First-principles data

According to transition-state theory on r2SCAN+rVV10, Mo(CO)6 adsorbed on a full inhibitor layer of aniline (bound by aniline → C6H6N* + ½ H2; 2.6 per nm²), less one molecule per cell, on clean Mo(110) surface (at a gas pressure of 10 Pa, in a 1.54 nm² simulation cell) (remark: not checked against measurements; with estimated vibrations) has a log₁₀ of the equilibrium fractional surface coverage of the undissociated molecule at 250 °C, reactions excluded of -9.1. At the transition-state theory on rev-vdW-DF2//r2SCAN+rVV10 level, (1-ethyl-1,4-cyclohexadiene)(ethylbenzene)ruthenium adsorbed on a full inhibitor layer of butylphosphonic acid (bound by BuPO3H2 → PC4H10O3* + ½ H2; 5.7 per nm²), less one molecule per cell, on clean Ru(0001) surface (at a gas pressure of 10 Pa, in a 1.57 nm² simulation cell) (remark: not checked against measurements; the reference layer relaxed to a lower form; with estimated vibrations) shows a log₁₀ of the equilibrium fractional surface coverage of the undissociated molecule at 250 °C, reactions excluded of -9.7. At the transition-state theory on optB88-vdW//r2SCAN+rVV10 level, MoCl5 adsorbed on TiN(111) with a full monolayer of O at the next-layer N lattice sites and 1/3 ML H bonded to O (at a gas pressure of 10 Pa, in a 0.93 nm² simulation cell) (remark: not checked against measurements; includes a rearrangement of the surface) shows a log₁₀ of the equilibrium fractional surface coverage of the undissociated molecule at 250 °C, reactions excluded of 0.0. According to transition-state theory on rev-vdW-DF2//r2SCAN+rVV10, tetrakis(dimethylamido)hafnium adsorbed on a full inhibitor layer of pyrrole (bound by pyrrole → C4H4N* + ½ H2; 4.0 per nm²) on clean Cu(111) surface (at a gas pressure of 10 Pa, in a 1.48 nm² simulation cell) (remark: not checked against measurements; with estimated vibrations) has a log₁₀ of the equilibrium fractional surface coverage of the undissociated molecule at 250 °C, reactions excluded of -8.9. At the transition-state theory on ωB97M-V//r2SCAN+rVV10 level, tricarbonyl(2,3-dimethylbutadiene)ruthenium adsorbed on a full inhibitor layer of bis(dimethylamino)dimethylsilane (bound by SiMe2(NMe2)2 + H* → SiC4H12N* + C2H7N; 2.1 per nm²), less one molecule per cell, on amorphous SiO2 with 4.1 OH per 100 Å² of surface (at a gas pressure of 10 Pa, in a 1.45 nm² simulation cell) (remark: not checked against measurements; one patch of a glass that a learned potential made; the reference layer relaxed to a lower form; the slab has a lower form; with estimated vibrations) shows a log₁₀ of the equilibrium fractional surface coverage of the undissociated molecule at 250 °C, reactions excluded of -8.0. At the transition-state theory on r2SCAN+rVV10 level, tetrakis(dimethylamido)titanium adsorbed on a full inhibitor layer of bis(dimethylamino)dimethylsilane (bound by SiMe2(NMe2)2 + H* → SiC4H12N* + C2H7N; 2.0 per nm²) on amorphous TiO2 with 4.1 OH per nm² (1.46 nm² cell, gas at 10 Pa) (remark: not checked against measurements; one patch of a glass that a learned potential made; with estimated vibrations) shows a log₁₀ of the equilibrium fractional surface coverage of the undissociated molecule at 250 °C, reactions excluded of -7.3. According to transition-state theory on r2SCAN+rVV10, tricarbonyl(trimethylenemethane)ruthenium adsorbed on a full inhibitor layer of aniline (bound by aniline + OH* → C6H6N* + H2O; 4.2 per nm²), less one molecule per cell, on amorphous HfO2 with 6.7 OH per 100 Å² of surface (at a gas pressure of 10 Pa, in a 1.19 nm² simulation cell) (remark: not checked against measurements; one patch of a glass that a learned potential made; with estimated vibrations) has a log₁₀ of the equilibrium fractional surface coverage of the undissociated molecule at 250 °C, reactions excluded of -8.9. According to transition-state theory on rev-vdW-DF2//r2SCAN+rVV10, tricarbonyl(1,3-cyclohexadiene)ruthenium adsorbed on H-terminated Si(100)-(2×1), one H per surface dimer atom (at a gas pressure of 10 Pa, in a 1.18 nm² simulation cell) (remark: not checked against measurements) has a log₁₀ of the equilibrium fractional surface coverage of the undissociated molecule at 250 °C, reactions excluded of -10.1. At the transition-state theory on r2SCAN+rVV10 level, (cyclopentadienyl)tris(dimethylamido)zirconium adsorbed on a full inhibitor layer of aniline (bound by aniline → C6H6N* + ½ H2; 2.0 per nm²), less one molecule per cell, on clean W(110) surface (at a gas pressure of 10 Pa, in a 1.48 nm² simulation cell) (remark: not checked against measurements; with estimated vibrations) shows a log₁₀ of the equilibrium fractional surface coverage of the undissociated molecule at 250 °C, reactions excluded of -3.2. At the transition-state theory on optB88-vdW//r2SCAN+rVV10 level, tetrakis(dimethylamido)hafnium adsorbed on a full inhibitor layer of aniline (bound by aniline → C6H6N* + ½ H2; 2.0 per nm²), less one molecule per cell, on bare Co(0001) (1.47 nm² cell, gas at 10 Pa) (remark: not checked against measurements; it binds more strongly between the inhibitors; rates may be too high at low temperature; with estimated vibrations) shows a log₁₀ of the equilibrium fractional surface coverage of the undissociated molecule at 250 °C, reactions excluded of -3.2. At the transition-state theory on r2SCAN+rVV10 level, dichlorobis(cyclopentadienyl)hafnium adsorbed on a full inhibitor layer of acetylacetone (enol) (bound by Hacac + NH2* → C5H7O2* + NH3; 3.4 per nm²), less one molecule per cell, on amorphous Si3N4 with 4.3 NH2 and 4.3 NH per nm² (1.16 nm² cell, gas at 10 Pa) (remark: not checked against measurements; one patch of a glass that a learned potential made; the slab has a lower form; with estimated vibrations) shows a log₁₀ of the equilibrium fractional surface coverage of the undissociated molecule at 250 °C, reactions excluded of -5.4. At the transition-state theory on HSE06-D3(BJ)//r2SCAN+rVV10 level, H2 adsorbed on a full inhibitor layer of acetylacetone (enol) (bound by Hacac + OH* → C5H7O2* + H2O; 2.8 per nm²) on Cu2O(100) with 5.6 bridging OH per nm² (a model of copper's native oxide) (1.43 nm² cell, gas at 10 Pa) (remark: r2SCAN+rVV10 missed its lab check on layers' densities and losses) shows a log₁₀ of the equilibrium fractional surface coverage of the undissociated molecule at 250 °C, reactions excluded of -7.3. At the transition-state theory on rev-vdW-DF2//r2SCAN+rVV10 level, bis(ethylcyclopentadienyl)ruthenium adsorbed on a full inhibitor layer of butanethiol (bound by BuSH + OH* → C4H9S* + H2O; 3.1 per nm²) on amorphous Ta2O5 with 4.7 OH per 100 Å² of surface (at a gas pressure of 10 Pa, in a 1.27 nm² simulation cell) (remark: not checked against measurements; one patch of a glass that a learned potential made; the slab has a lower form; with estimated vibrations) shows a log₁₀ of the equilibrium fractional surface coverage of the undissociated molecule at 250 °C, reactions excluded of -8.4. According to transition-state theory on r2SCAN+rVV10, butylphosphonic acid adsorbed on bare cubic TaN(100), distorted (at a gas pressure of 10 Pa, in a 1.54 nm² simulation cell) (remark: not checked against measurements; a structure isn't fully relaxed; the adsorbed molecule has all but reacted; the ideal slab's distortion is peculiar to this cell) has a log₁₀ of the equilibrium fractional surface coverage of the undissociated molecule at 250 °C, reactions excluded of 0.0. According to transition-state theory on HSE06-D3(BJ)//r2SCAN+rVV10, tetrakis(dimethylamido)hafnium adsorbed on a full inhibitor layer of aniline (bound by aniline + OH* → C6H6N* + H2O; 2.7 per nm²), less one molecule per cell, on amorphous MoO3 with 4.1 OH/nm² (model of the native oxide on Mo) (at a gas pressure of 10 Pa, in a 1.46 nm² simulation cell) (remark: not checked against measurements; one patch of a glass that a learned potential made; with estimated vibrations) has a log₁₀ of the equilibrium fractional surface coverage of the undissociated molecule at 250 °C, reactions excluded of 0.0. According to transition-state theory on HSE06-D3(BJ)//r2SCAN+rVV10, MoOF4 adsorbed on a full inhibitor layer of bis(dimethylamino)dimethylsilane (bound by SiMe2(NMe2)2 + H* → SiC4H12N* + C2H7N; 1.8 per nm²) on amorphous Al2O3 with 7.2 OH per 100 Å² of surface (at a gas pressure of 10 Pa, in a 1.11 nm² simulation cell) (remark: not checked against measurements; one patch of a glass that a learned potential made; the slab has a lower form; with estimated vibrations) has a log₁₀ of the equilibrium fractional surface coverage of the undissociated molecule at 400 °C, reactions excluded of -3.5.